Calculated properties

Compound  Functional  Remark  Result
hexagonal molybdenum ditelluride (0001)/monoclinic arsenic telluride (001) interface  r²SCAN+rVV10  -  work of separation 0.280 J/m²; shortest distance across 3.41 Å; interface dipole -0.119 eV
R-3m Cs2O(0001) on Fm-3m SrF2(111)  r²SCAN+rVV10 with HSE06 band edges  -  valence offset (film less substrate) 7.14 eV; conduction offset (film less substrate) 0.340 eV
cubic cesium fluoride (100)/cubic barium stannate (110) interface, lattice match 4  r²SCAN+rVV10  -  work of separation 0.439 J/m²; shortest distance across 2.54 Å; interface dipole -1.70 eV
Fm-3m TiC(100) on R3c Ag3AsS3(11-20)  r²SCAN+rVV10  -  shortest distance across 2.20 Å; interface dipole -0.715 eV
gallium selenide/SiH heterobilayer  r²SCAN+rVV10 with HSE06 band edges  this method failed a lab check: barrier for holes  hole barrier from the lower sheet into the upper 0.775 eV
interface of β-AlxIn1−xGaO3 (x = 0.75) with β-Ga2O3 on β-Al0.25In0.25Ga1.5O3(001)  a dielectric-dependent hybrid+SOC  -  electron barrier from the first layer into the second -0.439 eV; calculated first layer's gap 5.37 eV; calculated second layer's gap 4.90 eV
interface of In0.9375Ga0.0625As0.9375Sb0.0625 with InxAl1−xAs (x = 0.75) on InAs(001)  HSE06+SOC  -  electron barrier from the first layer into the second 0.332 eV; hole barrier from the first layer into the second 0.140 eV; calculated first layer's gap 0.202 eV; calculated second layer's gap 0.674 eV
Fm-3m Al(111) on P42/mnm TiO2(100)  r²SCAN+rVV10 with HSE06 band edges  this method failed a lab check: a barrier's change between two metals on one substrate  electron barrier 0.467 eV; hole barrier 2.91 eV
tetragonal tantalum dioxide (110)/tetragonal germanium dioxide (100) interface  r²SCAN+rVV10 with HSE06 band edges  this method failed a lab check: a barrier's change between two metals on one substrate  electron barrier -0.508 eV; hole barrier 4.26 eV
hexagonal boron nitride (0001) deposited on rhombohedral chromium(III) chloride (0001)  r²SCAN+rVV10 with HSE06 band edges  -  valence offset (film less substrate) 1.26 eV; conduction offset (film less substrate) 2.86 eV
I41/a CaZnF4(112) on I41/amd YVO4(100)  r²SCAN+rVV10 with HSE06 band edges  -  valence offset (film less substrate) -2.12 eV; conduction offset (film less substrate) 1.25 eV
rhombohedral RbTmO2(0001)/rhombohedral indium monoselenide (0001) interface  r²SCAN+rVV10  -  work of separation 0.297 J/m²; shortest distance across 3.64 Å; interface dipole -2.65 eV